Within PBEsol+DMFT, L10 NiPt in P4/mmm (+1.5% shear strain between [001] and [100]) is found to have a largest lasting moment of a d shell in the paramagnet of 0.323 μB, a largest instantaneous moment of a d shell of 1.065 μB and a mass enhancement of the quasiparticles of 1.638.
cubic AgPd4Sn intermetallic in F-43m, cubic (fixed AgCu4Sn cell) was studied in PBEsol+DMFT, where its largest lasting moment of a d shell in the paramagnet equals 0.032 μB, its largest instantaneous moment of a d shell equals 0.677 μB and its mass enhancement of the quasiparticles equals 1.042.
Within PBEsol+DMFT, Ruddlesden–Popper Sr3V2O7 (uniaxial ε_[100] = +3.6%, ε⊥ = 0) is found to have a largest lasting moment of a d shell in the paramagnet of 0.567 μB, a largest instantaneous moment of a d shell of 1.585 μB and a mass enhancement of the quasiparticles of 1.843.
Hf3Ru3GeSi2 in P-62m was studied in PBEsol+DMFT, where its largest lasting moment of a d shell in the paramagnet equals 0.091 μB, its largest instantaneous moment of a d shell equals 1.478 μB and its mass enhancement of the quasiparticles equals 1.082.
Within PBEsol+DMFT, A15 Nb3Au is found to have a largest lasting moment of a d shell in the paramagnet of 0.209 μB, a largest instantaneous moment of a d shell of 1.758 μB and a mass enhancement of the quasiparticles of 1.171.
Within PBEsol+DMFT, hexagonal barium cobalt germanide (BaCo2Ge) in P6_3/mmc, hexagonal (P = 3 GPa) is found to have a largest lasting moment of a d shell in the paramagnet of 0.453 μB, a largest instantaneous moment of a d shell of 1.412 μB and a mass enhancement of the quasiparticles of 1.718.
Within PBEsol+DMFT, tetragonal zirconium vanadium antimonide (Zr2VSb) in P4/mmm, tetragonal is found to have a largest lasting moment of a d shell in the paramagnet of 0.807 μB, a largest instantaneous moment of a d shell of 2.000 μB and a mass enhancement of the quasiparticles of 1.524.
Within PBEsol+DMFT, tetragonal LaPdGeN in P4/nmm, tetragonal is found to have a largest lasting moment of a d shell in the paramagnet of 0.016 μB, a largest instantaneous moment of a d shell of 0.737 μB and a mass enhancement of the quasiparticles of 1.012.
Within PBEsol+DMFT, monoclinic hafnium titanium vanadium selenide (HfTiVSe6) in Cm, monoclinic is found to have a largest lasting moment of a d shell in the paramagnet of 1.187 μB, a largest instantaneous moment of a d shell of 2.054 μB and a mass enhancement of the quasiparticles of 1.879.
orthorhombic TaMnIr2 intermetallic in Pmmm, orthorhombic (P = 4 GPa) was studied in PBEsol+DMFT (remark: not the ground state), where its largest lasting moment of a d shell in the paramagnet equals 1.928 μB and its largest instantaneous moment of a d shell equals 2.631 μB.
Within PBEsol+DMFT, tetragonal CrCo7 intermetallic in P4/mmm, tetragonal (-1.5% equibiaxial strain in (001)) is found to have a largest lasting moment of a d shell in the paramagnet of 0.851 μB, a largest instantaneous moment of a d shell of 2.093 μB and a mass enhancement of the quasiparticles of 1.840.
cubic Fe2MnPd intermetallic in Fm-3m, cubic was studied in PBEsol+DMFT, where its largest lasting moment of a d shell in the paramagnet equals 2.999 μB and its largest instantaneous moment of a d shell equals 3.327 μB.
tetragonal CrPt6Sn intermetallic in P4/mmm, tetragonal was studied in PBEsol+DMFT, where its largest lasting moment of a d shell in the paramagnet equals 3.460 μB and its largest instantaneous moment of a d shell equals 3.715 μB.
Within PBEsol+DMFT, triclinic magnesium manganese nitride (Mg2MnN3) in P-1, triclinic (-1% strain applied along the [001] axis) is found to have a largest lasting moment of a d shell in the paramagnet of 0.805 μB, a largest instantaneous moment of a d shell of 1.953 μB and a mass enhancement of the quasiparticles of 2.149.
Within PBEsol+DMFT, VReSe4 in Cm (at 2 GPa) is found to have a largest lasting moment of a d shell in the paramagnet of 0.109 μB, a largest instantaneous moment of a d shell of 1.779 μB and a mass enhancement of the quasiparticles of 1.093.
cubic yttrium titanium fluoride (YTiF6) in Fm-3m, cubic (-1% equibiaxial strain in (110)) was studied in PBEsol+DMFT, where its largest lasting moment of a d shell in the paramagnet equals 0.978 μB and its largest instantaneous moment of a d shell equals 1.210 μB.
Within PBEsol+DMFT, orthorhombic hafnium titanium nitride (HfTi2N) in Cmc2_1, orthorhombic is found to have a largest lasting moment of a d shell in the paramagnet of 0.146 μB, a largest instantaneous moment of a d shell of 1.613 μB and a mass enhancement of the quasiparticles of 1.170.
tetragonal SrRhHgGa2 intermetallic in P4/mmm, tetragonal was studied in PBEsol+DMFT, where its largest lasting moment of a d shell in the paramagnet equals 0.053 μB, its largest instantaneous moment of a d shell equals 1.121 μB and its mass enhancement of the quasiparticles equals 1.027.
Co4ZnSi3 in R3 (-2.4% biaxial strain in the (0001) plane) was studied in PBEsol+DMFT, where its largest lasting moment of a d shell in the paramagnet equals 0.216 μB, its largest instantaneous moment of a d shell equals 1.328 μB and its mass enhancement of the quasiparticles equals 1.407.
tetragonal VMn2Al5 intermetallic in I4/mmm, tetragonal was studied in PBEsol+DMFT, where its largest lasting moment of a d shell in the paramagnet equals 2.134 μB and its largest instantaneous moment of a d shell equals 2.670 μB.
VPt4SSe9 in P3m1 was studied in PBEsol+DMFT, where its largest lasting moment of a d shell in the paramagnet equals 1.669 μB, its largest instantaneous moment of a d shell equals 2.253 μB and its mass enhancement of the quasiparticles equals 2.594.
Within PBEsol+DMFT, orthorhombic VRuCoNi intermetallic in Pmmm, orthorhombic is found to have a largest lasting moment of a d shell in the paramagnet of 0.515 μB, a largest instantaneous moment of a d shell of 1.853 μB and a mass enhancement of the quasiparticles of 1.662.
Y3MnAl3Sn2 in P-62m was studied in PBEsol+DMFT, where its largest lasting moment of a d shell in the paramagnet equals 2.536 μB and its largest instantaneous moment of a d shell equals 2.949 μB.
Within PBEsol+DMFT, Ru3Co2Ga5 in R-3m is found to have a largest lasting moment of a d shell in the paramagnet of 0.180 μB, a largest instantaneous moment of a d shell of 1.423 μB and a mass enhancement of the quasiparticles of 1.305.
orthorhombic VMoNi14 intermetallic in Imm2, orthorhombic was studied in PBEsol+DMFT, where its largest lasting moment of a d shell in the paramagnet equals 0.290 μB, its largest instantaneous moment of a d shell equals 1.921 μB and its mass enhancement of the quasiparticles equals 1.713.
tetragonal FeRh4AuGa2 intermetallic in P4/mmm, tetragonal (fixed FeRh4CuGa2 cell) was studied in PBEsol+DMFT, where its largest lasting moment of a d shell in the paramagnet equals 2.934 μB and its largest instantaneous moment of a d shell equals 3.074 μB.
rhombohedral magnesium nickel gallium oxide (Mg2NiGaO6) in R3, rhombohedral (+0.5% equibiaxial strain in (0001)) was studied in PBEsol+DMFT, where its largest lasting moment of a d shell in the paramagnet equals 0.072 μB, its largest instantaneous moment of a d shell equals 1.208 μB and its mass enhancement of the quasiparticles equals 1.048.
monoclinic manganese oxide (MnO) in Cm, monoclinic (P = 6 GPa) was studied in PBEsol+DMFT, where its largest lasting moment of a d shell in the paramagnet equals 4.788 μB and its largest instantaneous moment of a d shell equals 4.810 μB.
Within PBEsol+DMFT, orthorhombic Cu3TeF8 in C222, orthorhombic is found to have a largest lasting moment of a d shell in the paramagnet of 0.000 μB, a largest instantaneous moment of a d shell of 0.083 μB and a mass enhancement of the quasiparticles of 1.000.
Within PBEsol+DMFT, rhombohedral iron copper oxide (FeCuO3) in R-3, rhombohedral is found to have a largest lasting moment of a d shell in the paramagnet of 1.983 μB and a largest instantaneous moment of a d shell of 2.314 μB.
Within PBEsol+DMFT, orthorhombic Mn3Al5 intermetallic in Cmmm, orthorhombic is found to have a largest lasting moment of a d shell in the paramagnet of 2.304 μB and a largest instantaneous moment of a d shell of 2.782 μB.
Within PBEsol+DMFT, monoclinic NiPd2 intermetallic in C2/m, monoclinic (P = 16 GPa) is found to have a largest lasting moment of a d shell in the paramagnet of 0.615 μB, a largest instantaneous moment of a d shell of 1.058 μB and a mass enhancement of the quasiparticles of 1.993.